| compound | space group | functional | result |
|---|---|---|---|
| Co2Zr3Si7 | P2/m, #10 | r²SCAN | Zr 4d contribution to N(EF) in states per eV per Zr atom 0.58; Co 3d contribution to N(EF) in states per eV per Co atom 0.39; Si 3p contribution to N(EF) in states per eV per Si atom 0.14 |
| C12H16N4O6S | P21 | r2SCAN+rVV10 | energy spacing of the two uppermost valence bands 0.00 eV |